- AlN, Si atom occupying an Al lattice site paired with a N monovacancy, spin-polarized, total moment 0 μB at charge state 0 and 1 μB at charge state -1: DD-r2SCAN acceptor ionization energy (−/0) 5.24 eV, (−/0) charge transition level below the CBM 1.41 eV
- bixbyite Y$_2$O$_3$, Sc atom occupying an Y lattice site, at the Y site with 6 O neighbors (average distance 2.28 Å), spin moment 1 μB in the +1 charge state and 0 μB in the 0 charge state: HISS + one-dimensional multiphonon theory with HSE06 coupling (remark: the host also self-traps holes; from an extrapolated curve; such values missed their lab check badly, and real capture can be far faster) direct multiphonon-emission cross section for valence-band hole capture at 300 K, q = 0 7.8e-16 cm²
- product complex of the gas-phase ligand exchange MoO2(acac)2 + Al(CH3)3 → MoO2(acac)(CH3) + Al(acac)(CH3)2, singlet; acac: acetylacetonate: ωB97M-V//ωB97X-D3(BJ) (remark: not checked against measurements) enthalpy change from the free reactants at 298 K -170.6 kJ/mol
- amorphous ternary oxide containing indium and gallium in a mole ratio of 1 to 5, Ga atom (bonded to 4 O; 3.68 Å from the defect) at interstitial H (charge -1; as a hydroxyl; nearest metals Ga at 2.2 Å, Ga at 2.4 Å, In at 2.7 Å, In at 3.0 Å and Ga at 3.2 Å): HSE06 on r2SCAN geometries (remark: such values missed their lab check; a learned potential made the glass; metals trap two of the electrons, and in HSE06 such forms are almost never as stable as charge +1; includes a lasting rearrangement of the glass) ⁷¹Ga NMR quadrupolar coupling parameter C_Q 16.6 MHz
- Ir_i in a-SiOCN:H (11% H), charge state -1, ground-state site in each structural model, averaged over models: r²SCAN (remark: this method missed its lab check; the glass is a bond-switching model) distance from Ir to its nearest neighbor 1.89 Å
- amorphous Ga-Zn oxide (Ga:Zn = 1:1), Ga atom (bonded to 4 O; 3.66 Å from the defect) at interstitial H (charge -1; as H on metal; nearest metals Zn at 1.6 Å, Zn at 1.6 Å, Ga at 2.7 Å, Ga at 3.0 Å and Ga at 3.4 Å): HSE06 on r2SCAN geometries (remark: such values missed their lab check; a learned potential made the glass; usually not the lowest form at this charge; includes a lasting rearrangement of the glass) ⁷¹Ga NMR quadrupolar coupling parameter C_Q -18.3 MHz
- an extra Co atom in amorphous Ta2O5, charge +1, Fermi level at mid-gap, mean over cells' lowest sites: r2SCAN+rVV10 on r2SCAN geometries (remark: not checked against measurements; a learned potential made the glass) insertion energy relative to bulk Co 0.07 eV, E$_{sol}$ (ref. free Co atom) -4.82 eV
- OH-terminated m-HfO$_2$($\bar{1}$11) (terminal OH: 2.3 nm⁻², bridging OH: 2.3 nm⁻²), C atom (bonded to H and 2 C; one of 5 alike) of intact adsorbed aniline, adsorbed at a surface density of 0.76 × 10¹⁴ per cm²: PBEsol ΔSCF on r2SCAN+rVV10 geometries (remark: not checked against measurements) C 1s binding energy shift referenced to the C bonded to H and 2 C in gas-phase C6H5NH2, average of 5 such atoms -0.12 eV